DFT results

| Compound | Space group | Case | Theory | Volumetric change [%] |
|---|---|---|---|---|
| InAl5N3As3 | P3m1, No. 156 | at 2 GPa | PBE+D3(BJ) | -2.508 |
| Ti2Mo3Ni | P3m1, No. 156 | at 5 GPa | DFT (PBEsol) | -2.389 |
| ordered W0.375Mo0.625N | P-3m1, No. 164 | at 12 GPa | DFT (r2SCAN) | -2.934 |
| Ti2CN | P4/mmm | at 8 GPa | DFT (PBEsol) | -2.634 |
| Sn5S2SeTe2 | I4mm | at 4.5 GPa | DFT (PBE) | -9.712 |
| 15R-ZnS | - | at 3 GPa | DFT (PBEsol) | -3.449 |
| PrBi2O4I | P4/mmm, No. 123 | at 4 GPa | DFT (PBEsol) | -5.497 |
| Ni3AgCuIn | P-6m2, No. 187 | at 10 GPa | DFT (PBEsol) | -5.416 |
| PbZnSiS4 | R3m, No. 160 | at 3 GPa | PBE+D3(BJ) | -7.727 |
| TaRuCoAl | P4mm | at 6 GPa | DFT (PBEsol) | -2.495 |
| NbMoN2 | P-6m2, No. 187 | at 20 GPa | DFT (PBEsol) | -5.027 |
| Th2BiN2 | I4/mmm, No. 139 | at 4 GPa | DFT (r2SCAN) | -4.933 |
| GaB5N3P3 | P-6m2 | at 1 GPa | rev-vdW-DF2 | -3.236 |
| In2Al4As4BiP | P3m1, No. 156 | at 3 GPa | DFT (r2SCAN) | -4.317 |
| GaP | R-3m, No. 166 | at 12 GPa | DFT-LDA | -10.54 |
| ordered W0.75Mo0.25O3 | P4/mmm, No. 123 | at 3 GPa | DFT-LDA | -1.149 |